First-principles data

[r²SCAN+rVV10] freestanding Hf0.5Zr0.5O2 membrane with (011) faces and 8 cation layers, derived from the polar oIII polymorph (Pca2_1), polar axis c, Hf and Zr in alternate planes, in-plane lattice relaxed, with areas as cut, with 1 × (OH⁻ added on the positive face and H⁺ added on the negative face) per 37 Å² cell (remark: not checked against measurements; rough, as the bare film leaves this phase): total-energy change per pair of compensating surface charges, relative to the bare film, with H2O consumed (negative if favored) = 0.042 eV
[LDA on r²SCAN+rVV10 geometries] freestanding HfO2 membrane with (001) faces and 8 cation layers, derived from the polar oIII polymorph (Pca2_1), polar axis c, with 2 × (O replaced by 2 F) on each face per 26 Å² cell, faces named by its polarization as cut (remark: not checked against measurements; the film left that phase as it relaxed, and what it became depends on the search; rough, as the bare film leaves this phase): total-energy change per oxygen atom of the bare film replaced by 2 F, with uptake of HF and release of H2O (exothermic if negative) = -2.766 eV
[r²SCAN on r²SCAN+rVV10 geometries] free-standing (001) slab of tetragonal (P42/nmc) ZrO2 with 4 cation layers, indexed on a 3.6 × 3.6 × 5.2 Å cell, with 2 H2O taken up on each face per 26 Å² cell (remark: the same calculation in r2SCAN+rVV10 missed its lab check; the film left that phase as it relaxed, and what it became depends on the search): adsorption energy per H2O relative to the bare film (negative if favorable) = -1.264 eV
[LDA on r²SCAN+rVV10 geometries] a free-standing (0001) film of 4 cation layers cut from wurtzite (P63mc) ZnO, 2×2 cell, with 2 × (F⁻ added on the positive face and H⁺ added on the negative face) per 36 Å² cell (remark: not checked against measurements; rough, as the bare film leaves this phase): total-energy change per pair of compensating surface charges, relative to the bare film, with HF consumed (negative if favored) = -1.700 eV
[r²SCAN on r²SCAN+rVV10 geometries] freestanding (0001)-oriented film of wurtzite GaN (P63mc, 3 cation layers thick), 2×2 cell, with 3 × (OH⁻ added on the positive face and H⁺ added on the negative face) per 35 Å² cell (remark: not checked against measurements; rough, as the bare film leaves this phase): total-energy change per pair of compensating surface charges, relative to the bare film, with H2O consumed (negative if favored) = -2.529 eV